Calculated properties

| Formula | Space group | Method | Calculated E$_{gap}$ [eV] |
|---|---|---|---|
| trigonal Al$_{2}$B$_{8}$Ga$_{2}$Mg$_{3}$ | P$\bar{3}$m1, #164 | r2SCAN | 0.00 |
| triclinic Cu$_{8}$MgO$_{16}$Y$_{3}$ | P1, #1 | r²SCAN+U | 0.38 |
| tetragonal Se$_{4}$Si | P$\bar{4}$, #81 | HSE06 | 1.41 |
| LiBa3Ca4 | R-3m | r2SCAN | 0.00 |
| monoclinic GeHfO$_{5}$Sr | C2/c, #15 | r2SCAN | 4.35 |
| LiBeF3 | C2/c | HSE06 | 10.65 |
| cubic gadolinium tungstate | Ia$\bar{3}$d, #230 | HSE06 | 6.14 |
| tetragonal In$_{2}$MgNb$_{6}$ | I4/mmm, #139 | r2SCAN | 0.00 |